First-principles data

At the r2SCAN+rVV10 level, a substrate-free HfO2 film 5 cation layers thick, cut parallel to the (111) plane of the monoclinic P21/c crystal (49 Å² surface cell, 3 HCl added to each of the top and bottom faces) (remark: not checked against measurements) shows a mean surface M–(μ_2-OH) distance of 2.10 Å, a mean QTAIM charge of surface OH with 2 nearest-neighbour cations of -0.67 e, a mean surface M–(μ_3-OH) distance of 2.19 Å and a mean QTAIM charge of surface OH with 3 nearest-neighbour cations of -0.66 e.